Calculated properties

With r²SCAN+rVV10, we obtain for the reaction [C5H7O2]* + Ru(cymene)(chd) → [C5H7O2]Ru(cymene)* + chd (Ru(cymene)(chd) = (1,3-cyclohexadiene)(p-cymene)ruthenium) at a full inhibitor layer of acetylacetone (enol) (bound by Hacac → C5H7O2* + ½ H2; 2.5 per nm²) on clean Ru(0001) surface (in-plane cell area 1.57 nm²) (remark: not checked against measurements; from a constrained structure, not a true saddle; the products lie above the transition state) a ΔETS (vs. separated reactants) of 1.62 eV.
With DFT-r2SCAN, we obtain for Ta migration by the vacancy mechanism in WSi2 in I4/mmm (on W's site, paired with a vacancy of W) (remark: this method missed its lab check; may not be converged with the cell's size; a structure wasn't relaxed in its final electronic state; an upper bound) an activation energy for diffusion with a frozen-in vacancy concentration of 7.18 eV.
With r²SCAN-D4//rev-vdW-DF2, we obtain for solid Rh(C13H19)(cod) (C13H19 has SMILES C=C(C)[CH-]C1=CCC2CC1C2(C)C) (molecular crystal, space group P21, 4 formula units per primitive cell, hypothetical packing copied from the Ir analogue) (remark: the same calculation in rev-vdW-DF2 missed its lab check on differences between like compounds) a static-lattice sublimation energy of 107.9 kJ mol⁻¹, a molar enthalpy of sublimation at T = 298 K, taken as the electronic sublimation energy minus 2RT of 103.0 kJ mol⁻¹ and a DFT-D4 dispersion term in the electronic sublimation energy of 81.3 kJ mol⁻¹.
With transition-state theory with Eckart tunneling on PBE0-D3(BJ)//ωB97X-D3(BJ), we obtain for the gas-phase reaction Hf(CH3O)(MeCp)2(CH3) + HOSiH2OSiH2OH → Hf(OSiH2OSiH2OH)(CH3O)(MeCp)(CH3) + MeCpH (second reactant: a molecular model of a pair of neighbouring silanols; surface modeled: silica; MeCpH: 1-methylcyclopentadiene) (remark: not checked against measurements; a proton relay through the neighboring OH wasn't searched, and can be far lower) a log₁₀[k∞(100 °C)/(cm³ molec⁻¹ s⁻¹)] of -20.1, a log₁₀[k∞(200 °C)/(cm³ molec⁻¹ s⁻¹)] of -19.6, a log₁₀[k∞(300 °C)/(cm³ molec⁻¹ s⁻¹)] of -19.2 and a log₁₀[k∞(400 °C)/(cm³ molec⁻¹ s⁻¹)] of -18.9.
Calculations on polar orthorhombic (Pca21) ZrO2 with Ge on 6.25% of the cation sites ((001) film at 0% biaxial strain, one quasi-random Zr30Ge2O64 cell, uniform polarization reversal through the tetragonal structure) with DFT-r2SCAN (remark: the same calculation in r2SCAN+rVV10 missed its lab check; real films switch at far lower fields) yield an intrinsic Ec from the steepest slope of the path (forward) of 7.4 MV/cm and an Ec (intrinsic, max. path slope, backward) of 5.7 MV/cm.
Calculations on Sr-Ti co-doped wurtzite GaN with 8.33% Sr and 8.33% Ti on the cation sites (σ = 0, single SQS configuration, Ga40Sr4Ti4N48) with DFT-HSE06 (remark: the same calculation in r2SCAN+rVV10 missed its lab check) yield an optical dielectric constant normal to the c-axis of 5.46 and an ion-clamped dielectric constant parallel to c of 5.66.
With DFT-HSE06, we obtain for substitutional Tc (Tc(Si)) in Si (charge 0, spin 1/2, about D2d symmetry, nucleus: Si with 4 Si at 2.36 Å, 5.93 Å from the atom with the most spin, mean of 4 alike) (remark: the isotropic part lacks core polarization) an eigenvalue of A(²⁹Si) closest to zero of -0.68 MHz, an intermediate-magnitude principal value of the ²⁹Si hyperfine tensor of -0.83 MHz and a silicon-29 hyperfine interaction along the principal axis of strongest coupling of -1.72 MHz.
Calculations on the gas-phase reaction SiH3CH3 → CH4 + SiH2 with r²SCAN-D4//PBE0-D3(BJ) (remark: the same calculation in ωB97M-V missed its lab check on main-group barriers) yield a one-step enthalpy of activation, 298 K of 282.8 kJ mol⁻¹.
Calculations on a substitutional N impurity at the O site (N(O)) in InGaZnO4 in P2/m, No. 10 (with an ordered cation distribution, O site with local environment 2 Ga + 2 Zn, mean neighbour distance 1.99 Å, net spin moment 2 μB when the charge is +1 and 1 μB when it is 0, in a metastable geometry when it is 0) with DD-r²SCAN (remark: one charge is never the lowest (negative U)) yield a ΔQ (+1/0) of 2.29 amu^½ Å and a largest shift in atomic position between the relaxed +1 and 0 charge states of 0.13 Å.
Calculations on a Zn atom (bonded to 5 O; 3.86 Å from the defect) at an O vacancy (charge +2; the missing O was bonded to 2 In and 2 Zn; nearest metals In at 2.2 Å, Zn at 2.2 Å, Zn at 2.2 Å, In at 2.3 Å and Zn at 3.6 Å) in amorphous In-Ga-Zn-O (In:Ga:Zn = 5:1:6) with HSE06 on r²SCAN geometries (remark: such values missed their lab check; a learned potential made the glass; includes a lasting rearrangement of the glass) yield a ⁶⁷Zn quadrupolar coupling constant C_Q of -21.8 MHz.
With r²SCAN-D4//ωB97X-D3(BJ), we obtain for the product complex of the gas-phase protolysis Ru(C2H5)Cp(CO)2 + N2H4 → Ru(NH2NH)(C2H5)(CO)2 + CpH (singlet) (remark: not checked against measurements) a relative enthalpy at 298 K (vs. separated reactants) of 45.4 kJ mol⁻¹.
With DFT-PBEsol, we obtain for Si_Ru substitutional defect at the coincidence-site interface of RuAl(110) and TiN(111) with Ti termination of TiN (1.64 nm² of interface per solute atom, surface cell ratio 13:21, relative rotation 11.3°, residual TiN strain 1.7% / -1.2%) (remark: the same calculation in r2SCAN missed its lab check; an idealized interface, with no sites tried inside the TiN; the conductor would break within itself first) a Rice-Wang ΔW_sep per solute, solute retained on the cleaved TiN surface (< 0 embrittling) of 0.11 eV.
With optB88-vdW on rev-vdW-DF2 geometries, we obtain for an ordered monolayer of the alkyne C6H10 (R-C≡CH → RCC* + ½ H2, R = butyl) on bare W(110) surface (molecular coverage 3.54 nm⁻², 1 per periodic cell) (remark: not checked against measurements; noisy by about 0.05 eV) a φ (uncoated substrate) of 5.05 eV.
With harmonic transition-state theory on r²SCAN+rVV10//rev-vdW-DF2, we obtain for CH2C(O)CHCC_ad → CH2CCHCC_ad + O_ad on the (010) facet of ScSi terminated by both Sc and Si (axis lengths c < a < b) (remark: the same calculation in rev-vdW-DF2 missed its lab check on barriers) a log10 of the forward rate coefficient in s⁻¹ at 200 °C of -1.4, a log10 of the forward rate coefficient in s⁻¹ at 300 °C of 1.2 and a log10 of the forward rate coefficient in s⁻¹ at 400 °C of 3.0.
Calculations on (cyclopentadienyl)tris(dimethylamido)hafnium adsorbed on a full inhibitor layer of 2,2,6,6-tetramethyl-3,5-heptanedione (enol) (bound by Hthd + OH* → C11H19O2* + H2O; 1.7 per nm²) on amorphous HfO2 with 6.7 OH/nm² (cell footprint 1.19 nm², gas pressure set to 10 Pa) with transition-state theory on HSE06-D3(BJ)//r²SCAN+rVV10 (remark: not checked against measurements; one patch of a glass that a learned potential made; with estimated vibrations) yield a common logarithm of the fraction of sites occupied by the intact molecule at equilibrium at 250 °C, disregarding reactions of -8.6.
Calculations on the gas-phase dissociation HfCpMe → HfCp + CH3 with ωB97M-V//ωB97X-D3(BJ) (remark: not checked against measurements; spin-contaminated) yield a bond dissociation energy (BDE) at 0 K of 3.14 eV.
With ωB97X-D3(BJ), we obtain for gaseous MoOCl(NMe2)⁺ (doublet, cation of: chloro(dimethylamido)oxomolybdenum) a Mo–O interatomic distance of 1.632 Å, a Mo–Cl interatomic distance of 2.212 Å, a Mo–N interatomic distance of 1.856 Å, a θ(Cl–Mo–N) of 124 °, a θ(Cl–Mo–O) of 122 ° and a θ(N–Mo–O) of 112 °.
Calculations on an isolated pair of neutral Ca and Zr atoms (lowest electronic state found, relative to the separate atoms) with scalar-relativistic Hartree-Fock (remark: not checked against measurements) yield an interaction energy at a separation of 1.2 Å of 63.32 eV, an interaction energy at a separation of 1.3 Å of 44.05 eV, an interaction energy at a separation of 1.4 Å of 30.99 eV, an interaction energy at a separation of 1.5 Å of 21.95 eV, an interaction energy at a separation of 1.6 Å of 15.64 eV and an interaction energy at a separation of 1.8 Å of 8.145 eV.
With optB88-vdW//r²SCAN+rVV10, we obtain for the reaction [C5H4N]* + Hf(NMe2)4 → NMe2* + [C5H4N]Hf(NMe2)3* (Hf(NMe2)4 = tetrakis(dimethylamido)hafnium) at a full inhibitor layer of pyridine (bound by pyridine → C5H4N* + H*; 3.8 per nm²) on bare C54-TiSi2(001) (1.57 nm² cell) (remark: not checked against measurements; from a constrained structure, not a true saddle; the slab has a lower form) a ΔETS (vs. separated reactants) of 2.57 eV and a ΔE‡ (from the adsorbed state) of 3.50 eV.
Calculations on NaCl-type AlN with B substituting 16.7% of the cations (σ = 0, single SQS configuration, Al40B8N48) with HSE06 on r²SCAN+rVV10 geometries (remark: not checked against measurements) yield an E_VBM − E_VBM(wurtzite), aligned at the anions of 0.60 eV and a conduction-band offset relative to the wurtzite phase, aligned at the anions of -0.60 eV.
With r²SCAN-D4//ωB97X-D3(BJ), we obtain for the gas-phase reaction Si(CH3)3(NHSi(CH3)3) + SiH(OSiH3)3 → Si(CH3)3(Si(OSiH3)3) + Si(CH3)3(NH2) (second reactant: a molecular model of a hydride; surface modeled: silica) (remark: not checked against measurements) an activation enthalpy at 298 K relative to the separated reactants on the singlet surface of 215.4 kJ mol⁻¹.
Calculations on β′-AgZn in Pm-3m (r2SCAN structure) with LAK yield a ⟨vF⟩ of 15.5 ×10⁵ m/s.
With RPBE//rev-vdW-DF2, we obtain for tolbachite (CuCl2) in C2/m, No. 12 (remark: not checked against measurements; open d shells are described poorly without a U) a ΔfH at T = 298 K, harmonic, referenced to Cu(s) + Cl2(g) at p(Cl2) = 1 bar of -0.450 eV per atom.
With transition-state theory on HSE06-D3(BJ)//r²SCAN+rVV10, we obtain for the reaction SbH3(g) → SbH2* + H* (dissociative adsorption) at two bonded surface atoms (bare Ge and bare Ge) on otherwise hydrogen-terminated Ge(110) surface (in-plane supercell area 1.36 nm²) (remark: r2SCAN+rVV10 missed its lab check on barriers) a lg(r/s⁻¹) per free surface site, gas → TS, 1 Torr, 300 °C of 4.2, a lg(r/s⁻¹) per free surface site, gas → TS, 1 Torr, 400 °C of 3.9, a lg(r/s⁻¹) per free surface site, gas → TS, 1 Torr, 500 °C of 3.7, a common logarithm of the rate constant in s⁻¹ for the adsorbed reactant to cross the barrier at 300 °C of 7.5, a common logarithm of the rate constant in s⁻¹ for the adsorbed reactant to cross the barrier at 400 °C of 8.3 and a common logarithm of the rate constant in s⁻¹ for the adsorbed reactant to cross the barrier at 500 °C of 8.8.
Calculations on tetrakis(dimethylamido)hafnium adsorbed on a full inhibitor layer of 1,2,4-triazole (bound by triazole + OH* → C2H2N3* + H2O; 3.4 per nm²) on amorphous SiO2 with 4.1 OH/nm² (in-plane cell area 1.45 nm²) with rev-vdW-DF2//r²SCAN+rVV10 (remark: not checked against measurements; one patch of a glass that a learned potential made; the slab has a lower form) yield an adsorption energy of the intact molecule, negative when bound of -0.87 eV.
Calculations on the Si-terminated fluorite CoSi2(111) / B20 CoSi(001) junction (stacking from bottom to top, 5:3 coincidence cell, strain ≤ 2.5%, close-packed rows rotated by 7° from one crystal to the next) with PBEsol + Landauer transport (remark: the same calculation in r2SCAN missed its lab check on sharp joins of pure metals; an idealized interface; sensitive to the cell, as the crystal has few channels; its magnetic state is unsure) yield a spin-up channel area-specific resistance of 46.5 fΩ m² and a specific resistance, ↓ spin channel only of 46.4 fΩ m².
With r²SCAN with semicore states, we obtain for an O atom (bonded to 3 In and 1 Ga at 1.94 to 2.29 Å) in amorphous In-Ga-Zn-O (In:Ga:Zn = 3:1:2) (no defects, quench #6) (remark: such values missed their lab check; a learned potential made the glass) an oxygen-17 quadrupolar coupling C_Q of 2.22 MHz.
Calculations on the gas-phase reaction [RhCl(cod)]2 → 2 RhCl(cod) (cod: 1,5-cyclooctadiene) with a collision-limit estimate on ωB97M-V//PBE0-D3(BJ) (remark: not checked against measurements) yield a common logarithm of an upper bound on the high-pressure-limit rate constant in s⁻¹ at 200 °C of -5.3, a common logarithm of an upper bound on the high-pressure-limit rate constant in s⁻¹ at 300 °C of -0.8 and a common logarithm of an upper bound on the high-pressure-limit rate constant in s⁻¹ at 400 °C of 2.4.
With rev-vdW-DF2, we obtain for N(CH3)2(ads) on Mo(111) a shortest N-Mo distance (adsorbate N, surface Mo) of 2.19 Å, a longest intra-adsorbate C-H bond length of 1.12 Å and a C–N bond length in the adsorbate of 1.47 Å.
With r²SCAN+rVV10, we obtain for a freestanding (100)-oriented Hf0.5Zr0.5O2 thin film 6 cation layers thick, cut from the ferroelectric orthorhombic Pca2_1 phase (polar axis along c, alternating Hf and Zr planes, 2 NH3 adsorbed per 26 Å² surface cell on each side) (remark: not checked against measurements) a mean nearest-neighbor cation–anion distance in cation layer 1 from the polarization's positive face of 2.096 Å, a mean nearest-neighbor cation–anion distance in cation layer 2 from the polarization's positive face of 2.118 Å, a mean nearest-neighbor cation–anion distance in cation layer 3 from the polarization's positive face of 2.132 Å, a mean nearest-neighbor cation–anion distance in cation layer 4 from the polarization's positive face of 2.135 Å, a mean nearest-neighbor cation–anion distance in cation layer 5 from the polarization's positive face of 2.134 Å and a mean nearest-neighbor cation–anion distance in cation layer 6 from the polarization's positive face of 2.138 Å.
Calculations on a Cl atom (in Cl3Hf; bonded to Hf, and to Y of the surface; accepting an H bond from O) of the adsorbed product of the step O-H* + HfCl4 → O-HfCl3* + HCl on hydroxylated bixbyite Y2O3(111) surface with 3.1 bridging OH groups per nm² (adsorbed at an areal density of 0.52/nm²) with HSE06 ΔSCF on r²SCAN+rVV10 geometries (remark: not checked against measurements; the product may have lower forms) yield a Cl 2p3/2 binding energy shift relative to Cl bonded to Hf in gas-phase HfCl4 of -4.00 eV.
With rev-vdW-DF2, we obtain for MoZn6 in Fm-3m (remark: not checked against measurements) a Gf at 200 °C (harmonic phonon calculation) of -0.004 eV per atom, a Gf at 300 °C (harmonic phonon calculation) of 0.000 eV per atom and a Gf at 400 °C (harmonic phonon calculation) of 0.005 eV per atom.